B2CS (space group I-42d), F-on-S substitution (FS), defect formation energy minimized over growth conditions; r2SCAN with HSE06 band edges; formation energy with Fermi level at valence band top (charge +1) 1.07 eV; formation energy with Fermi level at valence band top (charge 0) 2.83 eV